formula & space group & functional & result \\
\hline
Pt3Cu3In2 & Pmmm & DFT (r2SCAN) & electrons per atom (filled shells, In 5p) 2.3; band centre from the Fermi level (filled shells, In 5p) -4.57 eV \\
Cr2PaSbO8 & I-4m2 & r²SCAN+U & electrons per atom (filled shells, Sb 5s) 1.7; band centre from the valence band top (filled shells, Sb 5s) -6.77 eV; electrons per atom (filled shells, Sb 5p) 1.2; band centre from the valence band top (filled shells, Sb 5p) -5.93 eV; electrons per atom (filled shells, O 2p) 4.8; band centre from the valence band top (filled shells, O 2p) -4.36 eV \\
NiScPa2S5 & Cmc2_1 & DFT (r2SCAN) & electrons per atom (filled shells, Ni 3d) 8.8; band centre from the Fermi level (filled shells, Ni 3d) -2.36 eV; electrons per atom (filled shells, Sc 3d) 1.8; electrons per atom (filled shells, Pa 6d) 2.6; electrons per atom (filled shells, Pa 5f) 1.9; band centre from the Fermi level (filled shells, Pa 5f) -1.67 eV \\
Ac2GeI2 & P-3m1 & r²SCAN+rVV10 & electrons per atom (filled shells, Ac 6d) 1.9; electrons per atom (filled shells, Ac 5f) 0.3; band centre from the valence band top (filled shells, Ac 5f) -1.92 eV; electrons per atom (filled shells, Ge 4s) 1.3; band centre from the valence band top (filled shells, Ge 4s) -6.80 eV; electrons per atom (filled shells, Ge 4p) 3.2 \\
Sc4Rh2CuAg & R-3m & DFT (r2SCAN) & electrons per atom (filled shells, Ag 4d) 9.7; band centre from the Fermi level (filled shells, Ag 4d) -5.75 eV \\
Cs2RbTl2Br7 & I4/mmm & r²SCAN+rVV10 & electrons per atom (filled shells, Tl 6p) 1.3; electrons per atom (filled shells, Br 4p) 5.5; band centre from the Fermi level (filled shells, Br 4p) -2.58 eV \\
NiPd3Ga4 & R3 & DFT (r2SCAN) & electrons per atom (filled shells, Ga 4p) 2.1; band centre from the Fermi level (filled shells, Ga 4p) -3.98 eV \\
RbLuS2 & R-3m & r²SCAN+rVV10 & electrons per atom (filled shells, Rb 4p) 6.0; band centre from the valence band top (filled shells, Rb 4p) -10.38 eV; electrons per atom (filled shells, Lu 5d) 1.8; electrons per atom (filled shells, Lu 4f) 14; band centre from the valence band top (filled shells, Lu 4f) -3.58 eV; electrons per atom (filled shells, S 3p) 4.9 \\
Ba2TaO3N & Cmcm & DFT (r2SCAN) & electrons per atom (filled shells, Ba 5p) 5.9; band centre from the valence band top (filled shells, Ba 5p) -11.86 eV; electrons per atom (filled shells, Ta 5d) 2.5; band centre from the valence band top (filled shells, Ta 5d) -3.82 eV; electrons per atom (filled shells, O 2p) 5.2; band centre from the valence band top (filled shells, O 2p) -2.84 eV \\
C3H5F5N2Ti & P-1 & r²SCAN+rVV10 & electrons per atom (filled shells, Ti 3d) 1.7; band centre from the valence band top (filled shells, Ti 3d) -5.05 eV; electrons per atom (filled shells, C 2p) 2.7; band centre from the valence band top (filled shells, C 2p) -4.90 eV; electrons per atom (filled shells, N 2p) 3.6; band centre from the valence band top (filled shells, N 2p) -6.26 eV \\
C11H12Cl4CuN2 & C2/c & r²SCAN+rVV10 & electrons per atom (filled shells, N 2p) 2.6; band centre from the valence band top (filled shells, N 2p) -6.45 eV; electrons per atom (filled shells, H 1s) 0.6; band centre from the valence band top (filled shells, H 1s) -6.26 eV; electrons per atom (filled shells, Cu 3d) 9.3; band centre from the valence band top (filled shells, Cu 3d) -1.79 eV \\
La8CoMn7O24 & Pm-3m & r²SCAN+U & electrons per atom (filled shells, La 5d) 1.1; band centre from the Fermi level (filled shells, La 5d) -4.96 eV; electrons per atom (filled shells, La 4f) 0.2; band centre from the Fermi level (filled shells, La 4f) -3.95 eV; electrons per atom (filled shells, Co 3d) 7.3; band centre from the Fermi level (filled shells, Co 3d) -2.86 eV \\
BaMgPdSn2 & I-4m2 & DFT (r2SCAN) & electrons per atom (filled shells, Ba 5p) 6.0; band centre from the Fermi level (filled shells, Ba 5p) -13.48 eV; electrons per atom (filled shells, Pd 4d) 9.5; band centre from the Fermi level (filled shells, Pd 4d) -2.58 eV; electrons per atom (filled shells, Sn 5s) 1.6; band centre from the Fermi level (filled shells, Sn 5s) -7.28 eV \\
Sc2NbAlB8 & P6/mmm & DFT (r2SCAN) & electrons per atom (filled shells, Sc 3d) 1.9; band centre from the Fermi level (filled shells, Sc 3d) -2.97 eV; electrons per atom (filled shells, Nb 4d) 4.0; band centre from the Fermi level (filled shells, Nb 4d) -4.06 eV; electrons per atom (filled shells, Al 3p) 1.4; band centre from the Fermi level (filled shells, Al 3p) -7.99 eV \\
SrMg2Zn3 & Cmcm & DFT (r2SCAN) & electrons per atom (filled shells, Zn 3d) 10; band centre from the Fermi level (filled shells, Zn 3d) -7.41 eV \\
ZnNiVO4 & C222_1 & r²SCAN+U & electrons per atom (filled shells, Zn 3d) 9.9; band centre from the valence band top (filled shells, Zn 3d) -5.32 eV; electrons per atom (filled shells, Ni 3d) 8.2; band centre from the valence band top (filled shells, Ni 3d) -3.15 eV; electrons per atom (filled shells, V 3d) 2.9; band centre from the valence band top (filled shells, V 3d) -3.49 eV \\